Ru self-diffusion along the coincidence interface of Ru(0001) with Ta-terminated WC-type TaN(0001), coincidence-site match of 16:13 surface cells, θ = 13.9°, TaN strain 2.2%, 2.2% by RPBE (remark: the same calculation in r2SCAN missed its lab check; an idealized interface) => v_Ru migration energy, [2-1-10] direction 2.15 eV, v_Ru migration energy, [01-10] direction 2.15 eV, E_m^SIA along [2-1-10] for Ru 1.29 eV, E_m^SIA along [01-10] for Ru 1.29 eV
gas-phase dissociation GaHMeCl → GaMeCl + H by B2GP-PLYP-D3(BJ)//ωB97X-D3(BJ) (remark: not checked against measurements) => dissociation energy at 0 K 3.24 eV
clean α-Al2O3(0001) surface, As atom (bonded to 3 H, and to Al of the surface) of intact adsorbed AsH3, surface concentration Γ = 0.73 nm⁻² by r2SCAN on r2SCAN+rVV10 geometries => ground-state QTAIM charge of As 0.62 e, Bader atomic charge q(As) in the core-hole final state, hole charge counted 0.46 e, increase in the adsorbate's Bader electron population with the core hole (an overestimate of the charge transfer) 0.17
amorphous In-Ga-Zn oxide (In:Ga:Zn = 2:1:2), Zn atom (bonded to 4 O; 3.47 Å from the defect) at interstitial H (charge -1; as H on metal; nearest metals Zn at 1.6 Å, Zn at 1.7 Å, Ga at 2.8 Å, Zn at 3.3 Å and Ga at 3.3 Å) by HSE06 on r2SCAN geometries (remark: such values missed their lab check; a learned potential made the glass; usually not the lowest form at this charge) => ⁶⁷Zn C_Q 22.5 MHz
O vacancy near the nitrided SiO2/4H-SiC interface (polar faces), 0.6 Å into the amorphous SiO2 from interface 2, the C face, (000-1), of 4H-SiC against nitrided SiO2, at a site bonded to 1 C + 1 Si by HSE (remark: one site in one model) => total spin moment in charge state 0 0.00 μB, smallest C-Si spacing across the vacancy for defect charge 0 1.96 Å
(111) face of silicon in which each topmost atom carries one CH3, O atom (in H2O, which has no bond to the surface; bonded to 2 H) of reacted H2O2 (split into H2O (with no bond to the surface) and O (on Si)), surface concentration Γ = 0.87 nm⁻² by HSE06 ΔSCF on r2SCAN+rVV10 geometries (remark: not checked against measurements; other products may be lower; less sure, as electrons probably drifted into a level that the hole pulls down) => chemical shift ΔE_b of the O 1s photoelectron line, referred to O attached to H and a second O in gas-phase H2O2 -2.91 eV
polar o-ZrO2 with 6.25% of the cations replaced by Ga and 1.56% of the O sites left vacant as compensation, coherently strained (001) film, -2% biaxial, disorder represented by one Zr30Ga2O63 quasirandom cell, single ferroelectric domain, 1-axis long, 3-axis parallel to the fluorite-referenced polarization by r2SCAN+rVV10 (remark: not checked against measurements) => stiffness tensor element c44 74 GPa, stiffness tensor element c55 74 GPa, stiffness tensor element c66 119 GPa
wurtzite GaN co-doped with Zn (16.7% of cation sites) and Sn (16.7% of cation sites), fully relaxed Ga32Zn8Sn8N48 supercell, one special quasi-random structure by r2SCAN+rVV10 (remark: not checked against measurements) => squared thickness-mode coupling factor k_t² 2.4 %
bare Ru(0001) surface, reaction AcOH → OAc* + H* (by O-H scission; AcOH = acetic acid), 1.01 nm² of surface per supercell by rev-vdW-DF2//r2SCAN+rVV10 (remark: r2SCAN+rVV10 missed its lab check on barriers) => E_a from the adsorbed state 0.41 eV, E_TS − E(separated reactants) -0.51 eV
Sn substituting for one Al atom at a depth of 4.7 Å in Al-terminated θ-CuAl2(001) by RPBE on rescaled rev-vdW-DF2 geometries (remark: the same calculation in rev-vdW-DF2 missed its lab check on pure metals) => substitution energy referenced to solid α-Sn and solid Al 0.78 eV
Mo3Si (Pm-3n), substitutional chlorine on the silicon site by PBEsol + defect scattering theory (remark: not checked against measurements) => dilute-limit defect resistivity per at.% 7.52 μΩ cm per at.%
gas-phase dissociative electron attachment e⁻ + nPrSH → CH2CH2SH⁻ (as loosely held pieces) + CH3, parent molecule: 1-propanethiol by r2SCAN-D4//ωB97X-D3(BJ) (remark: not checked against measurements) => thermodynamic threshold energy at 0 K 1.57 eV
alpha-Si3N4 (P31c), manganese at an interstitial site by r2SCAN with HSE06 band edges (remark: a lower state may be missing; less sure for a partly filled d or f shell; the host's gap may be too narrow) => (+2/+1) defect level above the top of the valence band 3.37 eV, (+2/+1) defect level below the bottom of the conduction band 2.77 eV, (+1/0) defect level above the top of the valence band 4.48 eV, (+1/0) defect level below the bottom of the conduction band 1.65 eV
bare Co(0001) surface, etch step CH3F(g) → CH3 (on 3 Co) + F (on 3 Co) (CH3F breaking its C-F bond), periodic surface cell, 0.84 nm² in area by transition-state theory on r2SCAN+rVV10 (remark: not checked against measurements) => log10 of the pseudo-first-order rate constant in s⁻¹ per free site, from the gas at 1 Torr and 25 °C -7.1, log10 of the pseudo-first-order rate constant in s⁻¹ per free site, from the gas at 1 Torr and 250 °C -2.4, log10 of the pseudo-first-order rate constant in s⁻¹ per free site, from the gas at 1 Torr and 600 °C 0.5, common logarithm of the elementary-step rate constant in s⁻¹ at 25 °C, referenced to the adsorbed state -2.1, common logarithm of the elementary-step rate constant in s⁻¹ at 250 °C, referenced to the adsorbed state 4.5, common logarithm of the elementary-step rate constant in s⁻¹ at 600 °C, referenced to the adsorbed state 8.1
In-Ga-Zn oxide (amorphous, 10:1:1 metal atomic ratio), O atom (bonded to 4 In at 2.14 to 2.34 Å), melt-quench model no. 1, without defects by r2SCAN with semicore states (remark: such values missed their lab check; a learned potential made the glass) => ¹⁷O QCC (C_Q) 1.05 MHz
gaseous SbCl2(NHMe), name: dichloro(methylamido)antimony by r2SCAN-D4//ωB97X-D3(BJ) (remark: not checked against measurements) => vertical ionization energy 9.14 eV, electron affinity E(optimized neutral) − E(optimized anion) 1.62 eV, VDE (anion) 2.69 eV
Si(nPr)Cl3 adsorbed on bare Cu2O(111), coverage 0.81 per nm², intact by r2SCAN+rVV10 (remark: at best metastable, as a reacted form is lower in r2SCAN+rVV10) => shortest bond from adsorbate Cl to surface Cu 2.25 Å, maximum change in Si–Cl bond length upon adsorption 0.071 Å
bare Mo(110), reaction [C5H4N]* + Mo(cht)(CO)3 → [C5H4N]Mo(cht)(CO)2* + CO (Mo(cht)(CO)3 = tricarbonyl(cycloheptatriene)molybdenum) at a full inhibitor layer of pyridine (bound by pyridine → C5H4N* + ½ H2; 4.6 per nm²), 1.54 nm² cell, gas at 10 Pa by transition-state theory on r2SCAN+rVV10 (remark: not checked against measurements; a higher saddle may lie on the way; a spectator ligand has slipped on or left its metal; from a constrained structure, not a true saddle; with estimated vibrations) => log10 of the net rate per site in s⁻¹ at 150 °C, for this reaction in the absence of competing ones -46.8, log10 of the net rate per site in s⁻¹ at 250 °C, for this reaction in the absence of competing ones -38.6, log10 of the net rate per site in s⁻¹ at 350 °C, for this reaction in the absence of competing ones -33.0
Ta (Im-3m), in tension along [110], other stresses relaxed by GGA-PBEsol (remark: the same calculation in r2SCAN missed its lab check; in r2SCAN an instability sets in before the peak) => ideal tensile strength σ_ideal at the first Cauchy stress maximum 36.0 GPa
gas-phase reaction Si(NMe2)3(NEtMe) → Si(NMe2)2(NEtMe) + NMe2 by a collision-limit estimate on CCSD(T)//PBE0-D3(BJ) (remark: not checked against measurements) => maximum possible log10 k∞ at 200 °C, k∞ in s⁻¹ -25.1, maximum possible log10 k∞ at 300 °C, k∞ in s⁻¹ -17.1, maximum possible log10 k∞ at 400 °C, k∞ in s⁻¹ -11.5
reaction MoO2Br2* + Si* → MoO2Br* + SiBr* on Si-terminated tetragonal MoSi2(112) precovered with 12.1 O per nm², slab area 1.24 × 10⁻¹⁴ cm² per cell by RPBE//rev-vdW-DF2 (remark: the layer has a lower arrangement that the search missed; the barrier may be too high, as the path starts above the reactants' lowest state; the saddle has no imaginary mode on a rigid slab; the surface itself rearranges; the layer rearranges into a higher form than its reference, and a lower one may exist; may include a further rebuilding of the surface; the clean surface was searched harder than the layer; it binds differently on the clean surface) => transition-state destabilization relative to the clean surface, both energies referenced to the gas (positive = less stable) 5.05 eV
hydroxylated α-cristobalite SiO2(101) (single silanols, 4.9 OH/nm²), O atom (in C6H20HfN3O3Sn; bonded to H and Hf; one of 2 alike) of the adsorbed product of the step Hf-O-H* + Sn(NMe2)4 → Hf-O-Sn(NMe2)3* + HNMe2 (earlier: HfCl4 binds at O-H and loses Cl as HCl, then H2O replaces the grafted group's Cl with OH, releasing HCl (three times)), surface concentration Γ = 0.61 nm⁻² by r2SCAN+rVV10 (remark: the product may have lower forms) => O-H bond distance 0.96 Å, O-Hf bond distance 1.94 Å, height above the topmost non-hydrogen atom of the adsorbate-free surface 2.7 Å
In-Ga-Zn oxide (amorphous, 4:2:3 metal atomic ratio), H atom (neighbours Ga at 1.56 Å (which has 3 O); nearest O at 2.92 and 2.95 Å) at an O vacancy holding one H (charge +1; as H on metal; the missing O was bonded to 1 In, 1 Ga and 1 Zn; nearest metals Ga at 1.9 Å, Zn at 2.3 Å, In at 2.6 Å, Zn at 3.0 Å and In at 3.5 Å) by LAK on r2SCAN geometries (remark: such values missed their lab check, which had only other elements; a learned potential made the glass) => electric quadrupole coupling constant C_Q of the ²H nucleus 0.078 MHz, quadrupolar asymmetry parameter η_Q 0.09
GaN, substitutional fluorine on the nitrogen site, charge +1, spin 1/2, about Cs symmetry, nucleus: N with 4 Ga at 1.91 to 1.97 Å, 3.77 Å from the atom with the most spin, mean of 2 alike by HSE (remark: this charge is never the stable one) => isotropic hyperfine parameter A_iso of ¹⁴N 6.86 MHz, dipolar hyperfine coupling T of ¹⁴N (A∥ = A_iso + 2T) 0.73 MHz, ¹⁴N NQCC 0.44 MHz, electric field gradient asymmetry parameter 0.59, Voronoi spin population of the atom 0.017 electrons, s contribution to the site's PAW-sphere spin magnetisation 0.002 electrons